Computed values

| crystal | space group | method | nearest neighbours (Au–Ge) [Å] | nearest neighbours (Au–Ga) [Å] |
|---|---|---|---|---|
| orthorhombic Au7GaGe2 | Cmmm | DFT-r2SCAN | 2.48 | 2.69 |